Ag-Cu compound Ag4Cu (#15), (110) surface plane, 8.7 Å thick film
functional: PBEsol
work function: 4.39 eV

CsRbGd2Se4 (cesium rubidium gadolinium selenide) (#10)
functional: HISS
largest spin moment on one atom: 7.036 μB
energy of mixing from RbGdSe2 and CsGdSe2 in the R-3m structure: 5.127 meV/atom

monoclinic GeO2 (P21/c), (001) surface, 9.6 Å film
functional: HSE06
surface energy: 1.23 J/m2

SnSi3Ge4 (Fmm2), In substituting for Sn, 1 in 4
functional: HSE06
remark: doubtful: the cell isn't fully relaxed
substitution energy: 0.71 eV

In4Se3S (#1)
functional: SevenNet-0+D3(BJ) (machine-learned potential)
remark: doubtful: it relaxed to a cell whose proportions differ from the given one's by over 8%
shear modulus (Hill average): 10.29 GPa
Young's modulus (Hill average): 27.84 GPa
highest zone-centre vibration of the computed cell: 259.2 cm⁻¹
energy of mixing from InSe and InS in the C2/m structure: 1.692 meV/atom
Poisson's ratio (Hill average): 0.352

SrRh2SiAs (I4mm)
functional: r2SCAN
lattice constant a: 4.137 Å
lattice constant c: 10.79 Å

Be2La2O5 (C2/c), N substituting for O (site 3 of 4), 1 in 20
functional: r2SCAN
lattice constant a: 7.569 Å
lattice constant b: 7.328 Å
lattice constant c: 7.465 Å
mean distance from the doped site to its 2 nearest neighbours: 1.707 Å
change in volume per atom: 0.638 %

YNbN2 (yttrium niobium nitride) (#62), (100) surface plane, 11.2 Å thick film
functional: r2SCAN
surface energy: 2.64 J/m2